{"compound": "Cu₆GaO₈", "space_group": "I4/mmm, no. 139", "system": "substitutional Au on the Cu site (AuCu), site fraction 1/12", "method": "DFT-PBEsol", "density of states within about 0.4 eV of the Fermi level [states/eV per atom]": 0.428}
{"compound": "SrMg₆La₅", "space_group": "C2/m, no. 12", "system": "neutral vacant La site (VLa) (site 2 of 3), 24-atom simulation cell", "method": "r²SCAN+SOC", "density of states within about 0.4 eV of the Fermi level [states/eV per atom]": 1.088}
{"compound": "ordered Ta₀.₇₅Nb₀.₂₅Se₂", "space_group": "R3m, no. 160", "method": "vdW-DF2", "remark": "doubtful: the cells may differ in a second way, such as a distortion that only some of them made, so their differences needn't come from the stated change", "density of states within about 0.4 eV of the Fermi level [states/eV per atom]": 0.655}
{"compound": "Ca4Ga2Al", "space_group": "R-3m", "system": "neutral Ca vacancy (7-fold site), 28-atom cell", "method": "DFT-r2SCAN", "density of states within about 0.4 eV of the Fermi level [states/eV per atom]": 0.647}